Calculated properties

trigonal GeSi2C2Sn (P3m1, trigonal), antimony substitutional on germanium, 1 out of 9 by rVV10 (remark: doubtful: it includes the strain energy of another functional's geometry) -> ΔE_sub 1.6 eV
trigonal ordered W0.5Mo0.5Al5 (P312, trigonal), gallium substitutional on aluminum (site 4 of 5), 1 out of 30 by DFT-PBE -> ΔE_sub 0.4 eV
trigonal AlGa3In2N6 (P3m1, trigonal), phosphorus substitutional on nitrogen (site 6 of 6), 1 out of 24 by DFT (LDA) (remark: doubtful: it includes the strain energy of another functional's geometry) -> ΔE_sub 2.3 eV
rhombohedral GeSb2Se2Te2 (R3m, rhombohedral), indium substitutional on germanium, 1 out of 4 by rev-vdW-DF2 -> ΔE_sub -0.4 eV